Simulation summary

Formula; Space group; Case; Theory; Remark; Result
Ga2SeS; #187; Cd_Ga defect (next to 1 Ga and 3 S), substituted fraction x = 1/16; optB88-vdW; doubtful: it includes the strain energy of another functional's geometry; energy of substitution 1.0 eV
CdHg7Zn2Te10; P1; -; PET-OMAD-S (machine-learned potential); -; mean atomic volume 33 Å³/atom
PtNiGeSi; Pmc21; (010) surface, 11.8 Å film; LDA; -; D(E) averaged from about 0.2 eV below to about 0.2 eV above EF 0.474 states/eV per atom
TiNbCo4; #216; Co_Ti^× defect, supercell of 24 atoms; PBE; -; "avg. 1NN radial relaxation around the defect (+ outward, − inward) -0.037 Å; maximum host-atom displacement 0.168 Å"